[DFT-PBEsol] Sr2ZrTiO6 (space group P4/mmm): computed lowest direct bandgap = 2.072 eV
[HSE06@PBE] monoclinic ordered AlP₀.₇₅Sb₀.₂₅ (space group Cm, No. 8): computed lowest direct bandgap = 1.386 eV
[GW (G₀W₀@PBE)] Al2AsSb (space group P-4m2), -1% biaxial strain in the (001) plane: computed lowest direct bandgap = 1.146 eV
[DFT-HSE06] 2H-GeC: computed lowest direct bandgap = 3.817 eV
[WC] orthorhombic HfSiO₄ (space group Cmmm, No. 65): computed lowest direct bandgap = 1.841 eV
[PBE+D3] trigonal Ge₃N₄ (space group P31c, No. 159): computed lowest direct bandgap = 2.408 eV
[PBEsol+SOC] WMoS₂Se₂, nanosheet, +3.2% uniaxial strain along a shortest lattice vector: computed lowest direct bandgap = 1.229 eV
[HSE03] hexagonal SnO₂ (space group P6₂22, No. 180): computed lowest direct bandgap = 3.485 eV; vs lab value: SnO2 (P42/mnm): band gap = 3.6 eV (n-type)
[HSE06@PBE] As₂S₃, nanosheet, on the lattice of As2Se3: computed lowest direct bandgap = 1.361 eV
[DFT-PBE] In3Ga4P7 (space group R3m), -4.5% biaxial strain in the (0001) plane, other dimensions held: computed lowest direct bandgap = 1.033 eV
[GW (G₀W₀@LDA)] lonsdaleite Si, -1% biaxial strain in the (10-10) plane: computed lowest direct bandgap = 1.438 eV; vs lab value: unstrained Si (phase not stated): smallest direct gap = 3.4 eV (4.2 K, at the Γ point)
[GW (G₀W₀@PBE)] LaYO3 (space group P3m1), at 5 GPa: computed lowest direct bandgap = 6.057 eV